DFT results

crystal  case  method  remark  result
low-density a-InGaZnO$_{4}$ model with ρ = 5.24 g·cm⁻³  In atom (neighbours O at 2.07, 2.07, 2.13, 2.18 and 2.25 Å; nearest metal Ga at 2.92 Å; 4.97 Å from the defect) at an O vacancy (charge +1; the missing O was bonded to 1 In and 2 Zn; nearest metals Zn at 2.0 Å, In at 2.2 Å, Zn at 2.9 Å, Ga at 3.1 Å and Ga at 3.3 Å)  HSE06 on r2SCAN geometries  a learned potential made the glass; it may ionize in a larger cell; this form is never the stable one in HSE06  s-like net spin within the atom's PAW radius 0.009 electrons; n$_{p}$↑ − n$_{p}$↓ within the atomic PAW sphere 0.002 electrons; l = 2 spin population in the atom's PAW augmentation sphere 0.000 electrons
Ga$_{2}$O$_{3}$ in the amorphous phase  Ga atom (neighbours O at 1.89, 1.92 and 2.01 Å; nearest metal Ga at 2.89 Å; 1.85 Å from the defect) with the most spin in its sphere at an O vacancy (charge +1; the missing O was bonded to 2 Ga; nearest metals Ga at 1.9 Å, Ga at 2.9 Å, Ga at 3.1 Å, Ga at 3.4 Å and Ga at 3.5 Å)  HSE06 on r2SCAN geometries  a learned potential made the glass; this form is never the stable one in HSE06  s-like net spin within the atom's PAW radius 0.250 electrons; n$_{p}$↑ − n$_{p}$↓ within the atomic PAW sphere 0.138 electrons; l = 2 spin population in the atom's PAW augmentation sphere 0.000 electrons
amorphous In-Ga-Zn oxide (In:Ga:Zn = 2:1:2)  Ga atom (neighbours O at 1.91, 1.93, 2.03 and 2.04 Å; H at 1.75 Å; nearest metal In at 2.95 Å; 1.58 Å from the defect) at an O vacancy holding one H (charge 0; as H on metal; the missing O was bonded to 2 In and 1 Ga; nearest metals Ga at 1.6 Å, In at 1.8 Å, In at 3.2 Å, Ga at 3.2 Å and Zn at 3.5 Å)  LAK on r2SCAN geometries  a learned potential made the glass; this form is never the stable one in HSE06  s-like net spin within the atom's PAW radius -0.005 electrons; n$_{p}$↑ − n$_{p}$↓ within the atomic PAW sphere 0.005 electrons; l = 2 spin population in the atom's PAW augmentation sphere 0.013 electrons
amorphous InGaZnO_x (In/Ga/Zn molar ratio 2/1/3)  In atom (neighbours O at 2.15, 2.20, 2.20 and 2.30 Å; nearest metal Zn at 2.64 Å; 3.83 Å from the defect) with the most spin in its sphere at an O vacancy (charge +1; the missing O was bonded to 3 In and 1 Zn; nearest metals In at 2.3 Å, In at 2.4 Å, Zn at 2.5 Å, In at 2.8 Å and Ga at 3.0 Å)  HSE06 on r2SCAN geometries  a learned potential made the glass; this form is never the stable one in HSE06  s-like net spin within the atom's PAW radius 0.181 electrons; n$_{p}$↑ − n$_{p}$↓ within the atomic PAW sphere 0.104 electrons; l = 2 spin population in the atom's PAW augmentation sphere 0.004 electrons
amorphous In-Ga-Zn oxide (In:Ga:Zn = 1:3:6)  Zn atom (neighbours O at 1.91, 1.94 and 1.95 Å; nearest metal Ga at 3.03 Å; 2.52 Å from the defect) at an O vacancy holding one H (charge 0; as H on metal; the missing O was bonded to 1 In and 2 Zn; nearest metals Zn at 1.8 Å, In at 2.2 Å, Zn at 2.5 Å, Zn at 2.8 Å and Zn at 3.0 Å)  LAK on r2SCAN geometries  a learned potential made the glass; it may ionize in a larger cell; this form is never the stable one in HSE06  s-like net spin within the atom's PAW radius 0.025 electrons; n$_{p}$↑ − n$_{p}$↓ within the atomic PAW sphere 0.027 electrons; l = 2 spin population in the atom's PAW augmentation sphere 0.009 electrons
amorphous InGaZnO_x (In/Ga/Zn molar ratio 1/2/1)  O atom (neighbours Ga at 1.84 Å (which has 4 O), Zn at 2.02 Å (4 O), In at 2.19 Å (6 O), In at 2.46 Å (5 O); 2.84 Å from the defect) at an O vacancy (charge +1; the missing O was bonded to 1 In, 1 Ga and 1 Zn; nearest metals In at 1.9 Å, Zn at 2.0 Å, Ga at 2.7 Å, Zn at 3.4 Å and Ga at 3.5 Å)  DFT (r2SCAN)  a learned potential made the glass; it may ionize in a larger cell; this form is never the stable one in HSE06  s-like net spin within the atom's PAW radius 0.010 electrons; n$_{p}$↑ − n$_{p}$↓ within the atomic PAW sphere 0.049 electrons
amorphous Ga-Zn oxide (Ga:Zn = 5:1)  O atom (neighbours Ga at 1.86 Å (which has 4 O), Ga at 1.95 Å (4 O), Ga at 2.02 Å (4 O); 2.91 Å from the defect) at an O vacancy (charge +1; the missing O was bonded to 2 Ga and 1 Zn; nearest metals Ga at 1.8 Å, Ga at 2.1 Å, Zn at 2.4 Å, Ga at 2.8 Å and Ga at 3.2 Å)  LAK on r2SCAN geometries  a learned potential made the glass; this form is never the stable one in HSE06  s-like net spin within the atom's PAW radius 0.015 electrons; n$_{p}$↑ − n$_{p}$↓ within the atomic PAW sphere 0.044 electrons
amorphous InGaZnO_x (In/Ga/Zn molar ratio 3/1/1)  O atom (neighbours Ga at 1.97 Å (which has 5 O), Zn at 1.98 Å (4 O), Zn at 2.10 Å (5 O), In at 2.15 Å (4 O); 3.22 Å from the defect) at an O vacancy holding one H (charge 0; as H on metal; the missing O was bonded to 3 In; nearest metals In at 1.9 Å, In at 2.1 Å, In at 2.5 Å, Zn at 2.6 Å and In at 3.6 Å)  LAK on r2SCAN geometries  a learned potential made the glass; this form is never the stable one in HSE06  s-like net spin within the atom's PAW radius 0.004 electrons; n$_{p}$↑ − n$_{p}$↓ within the atomic PAW sphere 0.081 electrons
gallium zinc oxide (amorphous, 1 Ga per 2 Zn)  O atom (neighbours Ga at 1.87 Å (which has 4 O), Ga at 1.89 Å (4 O), Ga at 2.00 Å (4 O); 2.35 Å from the defect) at an O vacancy (charge +1; the missing O was bonded to 1 Ga and 2 Zn; nearest metals Ga at 1.7 Å, Zn at 1.9 Å, Zn at 2.3 Å, Ga at 3.0 Å and Ga at 3.5 Å)  DFT (r2SCAN)  a learned potential made the glass; this form is never the stable one in HSE06  s-like net spin within the atom's PAW radius 0.009 electrons; n$_{p}$↑ − n$_{p}$↓ within the atomic PAW sphere 0.079 electrons
indium zinc oxide (amorphous, 1 In per 1 Zn)  Zn atom (neighbours O at 1.87, 1.90, 2.11 and 2.37 Å; nearest metal In at 3.15 Å; 1.92 Å from the defect) at an O vacancy (charge +1; the missing O was bonded to 1 In and 3 Zn; nearest metals In at 1.8 Å, Zn at 1.9 Å, Zn at 2.2 Å, Zn at 2.6 Å and Zn at 3.3 Å)  DFT (r2SCAN)  a learned potential made the glass; it may ionize in a larger cell; this form is never the stable one in HSE06  s-like net spin within the atom's PAW radius 0.003 electrons; n$_{p}$↑ − n$_{p}$↓ within the atomic PAW sphere 0.010 electrons; l = 2 spin population in the atom's PAW augmentation sphere 0.012 electrons
indium gallium oxide (amorphous, 1 In per 5 Ga)  Ga atom (neighbours O at 1.84, 1.86, 1.86 and 1.90 Å; nearest metal Ga at 3.04 Å; 5.3 Å from the defect) at an O vacancy holding one H (charge 0; as H on metal; the missing O was bonded to 3 Ga; nearest metals Ga at 1.8 Å, Ga at 1.8 Å, Ga at 2.4 Å, Ga at 3.4 Å and Ga at 3.5 Å)  LAK on r2SCAN geometries  a learned potential made the glass; this form is never the stable one in HSE06  s-like net spin within the atom's PAW radius 0.005 electrons; n$_{p}$↑ − n$_{p}$↓ within the atomic PAW sphere 0.005 electrons; l = 2 spin population in the atom's PAW augmentation sphere 0.001 electrons
amorphous In-Ga-Zn oxide (In:Ga:Zn = 1:1:2)  O atom (neighbours Ga at 1.85 Å (which has 3 O), Zn at 2.00 Å (4 O), In at 2.26 Å (6 O); 2.75 Å from the defect) at an O vacancy (charge +1; the missing O was bonded to 1 In, 1 Ga and 2 Zn; nearest metals Ga at 1.7 Å, Zn at 2.2 Å, In at 2.4 Å, Zn at 2.9 Å and Ga at 3.2 Å)  HSE06 on r2SCAN geometries  a learned potential made the glass; this form is never the stable one in HSE06  s-like net spin within the atom's PAW radius 0.005 electrons; n$_{p}$↑ − n$_{p}$↓ within the atomic PAW sphere 0.054 electrons
indium zinc oxide (amorphous, 1 In per 3 Zn)  O atom (neighbours Zn at 1.92 Å (which has 3 O), Zn at 1.93 Å (4 O), Zn at 2.01 Å (4 O), In at 2.13 Å (6 O); 2.42 Å from the defect) with the most spin in its sphere at interstitial H (charge 0; as H on metal; nearest metals Zn at 1.6 Å, Zn at 1.7 Å, Zn at 2.8 Å, In at 2.9 Å and Zn at 3.4 Å)  DFT (r2SCAN)  a learned potential made the glass; the structure isn't a minimum in HSE06; this form is never the stable one in HSE06  s-like net spin within the atom's PAW radius 0.004 electrons; n$_{p}$↑ − n$_{p}$↓ within the atomic PAW sphere 0.142 electrons
amorphous In-Ga oxide (In:Ga = 1:2)  O atom (neighbours Ga at 1.83 Å (which has 5 O), Ga at 1.90 Å (5 O), In at 2.11 Å (4 O); 3.2 Å from the defect) at an O vacancy (charge +1; the missing O was bonded to 1 In and 3 Ga; nearest metals Ga at 2.1 Å, In at 2.1 Å, Ga at 2.2 Å, Ga at 2.4 Å and Ga at 3.2 Å)  DFT (r2SCAN)  a learned potential made the glass; it may ionize in a larger cell; this form is never the stable one in HSE06  s-like net spin within the atom's PAW radius 0.009 electrons; n$_{p}$↑ − n$_{p}$↓ within the atomic PAW sphere 0.056 electrons